* compacted amorphous SiO2, one HF molecule, saddle point at a single cell's diffusion bottleneck, in an Si10O10 ring, centered 1.9 Å from the closest atom of the guest-free glass, closest contact d(H–O) = 1.55 Å: r2SCAN+rVV10 (remark: the glass is a bond-switching model; a lower path may be missing) QTAIM charge of the molecule -0.05 e, bond distance within the molecule 0.963 Å, largest atomic displacement u_max (glass atoms only) 0.52 Å, glass deformation energy E_def 0.56 eV